DFT results

At the r2SCAN+rVV10 with HSE06 band edges level, the rhombohedral MoS$_{2}$ (0001)/rhombohedral Al$_{2}$O$_{3}$ (0001) heterojunction shows a valence offset (film less substrate) of 1.40 eV and a conduction offset (film less substrate) of -5.38 eV.
According to r2SCAN+rVV10 with HSE06 band edges, the hexagonal LiNbO$_{2}$ (0001)/HfO$_{2}$ (210) (Pca2$_{1}$) heterojunction has a valence offset (film less substrate) of 3.78 eV and a conduction offset (film less substrate) of 0.10 eV.
At the r2SCAN+rVV10 with dielectric-dependent hybrid r2SCAN band edges level, I-42d CuAlSe2(101) on I-42d AgGaS2(101), fit 3 (remark: this method missed its lab check) shows a valence offset (film less substrate) of 0.52 eV and a conduction offset (film less substrate) of 0.43 eV.
At the r2SCAN+rVV10 with HSE06 band edges level, Pnma SrCO3(001) on Pnna SnWO4(100) shows a valence offset (film less substrate) of -1.51 eV and a conduction offset (film less substrate) of 3.12 eV.
According to r2SCAN+rVV10 with HSE06 band edges, F-43m SiGe(110) on F-43m BeTe(110) (remark: not checked against measurements) has a valence offset (film less substrate) of 0.80 eV and a conduction offset (film less substrate) of -0.58 eV.
According to r2SCAN+rVV10 with HSE06 band edges, the tetragonal ThOSe (001)/cubic TiCoSb (100) heterojunction has a valence offset (film less substrate) of -0.70 eV and a conduction offset (film less substrate) of -0.78 eV.
According to r2SCAN+rVV10 with HSE06 band edges, the cubic K$_{2}$SiF$_{6}$ (111)/cubic KI (110) heterojunction has a valence offset (film less substrate) of -4.40 eV and a conduction offset (film less substrate) of 1.09 eV.
According to r2SCAN+rVV10 with HSE06 band edges, the rhombohedral BaTiO$_{3}$ (11$\bar{2}$0)/rhombohedral SmSI (0001) heterojunction (remark: 4f levels left out) has a valence offset (film less substrate) of -0.34 eV and a conduction offset (film less substrate) of 0.15 eV.
At the r2SCAN+rVV10 with HSE06 band edges level, the tetragonal AgInS$_{2}$ (110)/tetragonal AlInP$_{2}$ (112) [zincblende (110)] heterojunction, fit 2 (remark: not checked against measurements) shows a valence offset (film less substrate) of -0.29 eV and a conduction offset (film less substrate) of -1.03 eV.
According to r2SCAN+rVV10 with HSE06 band edges, the tetragonal Ca$_{4}$As$_{2}$O (103)/trigonal MgAl$_{2}$C$_{2}$ (0001) heterojunction has a valence offset (film less substrate) of -0.29 eV and a conduction offset (film less substrate) of -0.95 eV.
According to r2SCAN+rVV10 with HSE06 band edges, P4/nmm ThOTe(001) on P4/nmm ThOS(001) has a valence offset (film less substrate) of 1.21 eV and a conduction offset (film less substrate) of -0.10 eV.
According to r2SCAN+rVV10 with dielectric-dependent hybrid r2SCAN band edges, the tetragonal MgGeAs$_{2}$ (110)/tetragonal InGaP$_{2}$ (112) [zincblende (110)] heterojunction (remark: not checked against measurements) has a valence offset (film less substrate) of 0.02 eV and a conduction offset (film less substrate) of -0.19 eV.
According to r2SCAN+rVV10 with HSE06 band edges, the cubic RuSe$_{2}$ (100)/rhombohedral CuAlO$_{2}$ (01$\bar{1}$2) heterojunction has a valence offset (film less substrate) of -0.07 eV and a conduction offset (film less substrate) of -2.34 eV.
At the r2SCAN+rVV10 level, the tetragonal Ga$_{2}$AsP (112) [zincblende (110)]/tetragonal ZnSiAs$_{2}$ (110) heterojunction, fit 2 (remark: not checked against measurements) shows a valence offset (film less substrate) of -0.07 eV and a conduction offset (film less substrate) of 0.00 eV.
According to r2SCAN+rVV10 with HSE06 band edges, the cubic Mg$_{2}$Sn (111)/trigonal La$_{2}$O$_{3}$ (0001) heterojunction has a valence offset (film less substrate) of 4.24 eV and a conduction offset (film less substrate) of -0.99 eV.
According to r2SCAN+rVV10 with dielectric-dependent hybrid r2SCAN band edges, the tetragonal ZnSiAs$_{2}$ (100)/cubic ZnSe (100) heterojunction, fit 2 (remark: not checked against measurements) has a valence offset (film less substrate) of 0.66 eV and a conduction offset (film less substrate) of -0.32 eV.
According to r2SCAN+rVV10 with HSE06 band edges, the tetragonal Cu$_{2}$WS$_{4}$ (001)/orthorhombic MgGeN$_{2}$ (010) heterojunction has a valence offset (film less substrate) of -0.29 eV and a conduction offset (film less substrate) of -2.15 eV.
At the r2SCAN+rVV10 with HSE06 band edges level, the orthorhombic SiSe$_{2}$ (110)/tetragonal NdOCl (001) heterojunction (remark: 4f levels left out) shows a valence offset (film less substrate) of 1.00 eV and a conduction offset (film less substrate) of -2.28 eV.
At the r2SCAN+rVV10 with HSE06 band edges level, the cubic GaP (110)/tetragonal ZnSiAs$_{2}$ (110) heterojunction (remark: not checked against measurements) shows a valence offset (film less substrate) of -0.39 eV and a conduction offset (film less substrate) of 0.13 eV.
According to r2SCAN+rVV10 with HSE06 band edges, the SiO$_{2}$ (001) (P4$_{1}$2$_{1}$2)/orthorhombic InGaN$_{2}$ (010) [wurtzite (10-10)] heterojunction has a valence offset (film less substrate) of -2.81 eV and a conduction offset (film less substrate) of 3.15 eV.
According to r2SCAN+rVV10 with HSE06 band edges, the orthorhombic Ba$_{2}$ZnAs$_{2}$ (010)/tetragonal Zr$_{3}$GeO$_{8}$ (101) heterojunction has a valence offset (film less substrate) of 3.64 eV and a conduction offset (film less substrate) of -0.96 eV.
According to r2SCAN+rVV10 with HSE06 band edges, the orthorhombic LaYO$_{3}$ (110)/orthorhombic BiTaO$_{4}$ (010) heterojunction has a valence offset (film less substrate) of -0.08 eV and a conduction offset (film less substrate) of 2.06 eV.
At the r2SCAN+rVV10 with HSE06 band edges level, the cubic LaAlO$_{3}$ (110)/monoclinic HfSe$_{3}$ (001) heterojunction shows a valence offset (film less substrate) of -1.43 eV and a conduction offset (film less substrate) of 2.61 eV.
At the r2SCAN+rVV10 level, I-42d ZnGeAs2(100) on P-4m2 InGaP2(001) [zincblende (100)], fit 3 (remark: not checked against measurements) shows a valence offset (film less substrate) of 0.44 eV and a conduction offset (film less substrate) of -0.35 eV.
At the HSE06 level, the tetragonal CuAlTe$_{2}$ (103)/tetragonal AgInS$_{2}$ (103) heterojunction (remark: not checked against measurements) shows a valence offset (film less substrate) of 0.96 eV and a conduction offset (film less substrate) of 1.62 eV.
According to HSE06, F-43m CdTe(100) on I-42d AgInTe2(001), fit 2 (remark: not checked against measurements) has a valence offset (film less substrate) of -0.39 eV and a conduction offset (film less substrate) of 0.11 eV.
According to r2SCAN+rVV10 with HSE06 band edges, the tetragonal Bi$_{2}$O$_{2}$Se (103)/orthorhombic MgB$_{7}$ (010) heterojunction has a valence offset (film less substrate) of -0.21 eV.
According to r2SCAN+rVV10 with HSE06 band edges, the cubic GaP (100)/tetragonal InGaP$_{2}$ (001) [zincblende (100)] heterojunction, fit 3 (remark: not checked against measurements) has a valence offset (film less substrate) of -0.11 eV and a conduction offset (film less substrate) of 0.32 eV.
According to r2SCAN+rVV10 with HSE06 band edges, the hexagonal InGaO$_{3}$ (0001)/orthorhombic Mg$_{2}$SiO$_{4}$ (100) heterojunction has a valence offset (film less substrate) of -2.23 eV and a conduction offset (film less substrate) of -5.72 eV.
According to r2SCAN+rVV10 with HSE06 band edges, the cubic LaAlO$_{3}$ (110)/monoclinic Y$_{2}$GeO$_{5}$ (20$\bar{1}$) heterojunction has a valence offset (film less substrate) of -0.11 eV and a conduction offset (film less substrate) of -1.11 eV.
At the r2SCAN+rVV10 with HSE06 band edges level, F-43m LuNiSb(110) on Fd-3m Si(110) shows a valence offset (film less substrate) of 0.48 eV and a conduction offset (film less substrate) of -0.29 eV.
At the HSE06 level, the cubic GaP (110)/tetragonal CuAlS$_{2}$ (110) heterojunction (remark: not checked against measurements) shows a valence offset (film less substrate) of 0.55 eV and a conduction offset (film less substrate) of -0.36 eV.